According to HSE06, wurtzite BeTe (space group P6<sub>3</sub>mc, hexagonal) has an E<sub>form</sub> of -0.49 eV atom⁻¹.

Experiment gives W2La2O9 (P-1) a formation enthalpy of -3707 kJ/mol. According to HSE06, triclinic W<sub>2</sub>La<sub>2</sub>O<sub>9</sub> has an E<sub>form</sub> of -2.84 eV atom⁻¹.

At the HSE06 level, tetragonal ZnMn<sub>2</sub>WN<sub>4</sub> (zinc manganese tungsten nitride) (space group P-42m, tetragonal) shows an E<sub>form</sub> of -0.45 eV atom⁻¹.

According to r2SCAN, tetragonal MnCr<sub>2</sub>O<sub>6</sub> (manganese chromium oxide) (space group P4<sub>2</sub>/mnm, tetragonal) has an E<sub>form</sub> of -2.12 eV atom⁻¹.

According to r2SCAN+U, rhombohedral Mg<sub>4</sub>VO<sub>5</sub> (magnesium vanadium oxide) (space group R-3m, rhombohedral) has an E<sub>form</sub> of -2.86 eV atom⁻¹.

According to r2SCAN, orthorhombic MnGaN<sub>2</sub> (manganese gallium nitride) (space group Pna2<sub>1</sub>, orthorhombic) has an E<sub>form</sub> of -0.42 eV atom⁻¹.

According to r2SCAN, Pd2PtZnAl2 (space group Pmc21) has an E<sub>form</sub> of -0.83 eV atom⁻¹.

At the r2SCAN+U level, monoclinic LaGdTi<sub>2</sub>O<sub>7</sub> (lanthanum gadolinium titanium oxide) (space group P2<sub>1</sub>, monoclinic) shows an E<sub>form</sub> of -3.64 eV atom⁻¹.

According to r2SCAN, cubic intermetallic Li<sub>2</sub>MgAl (space group F-43m, cubic) has an E<sub>form</sub> of -0.12 eV atom⁻¹.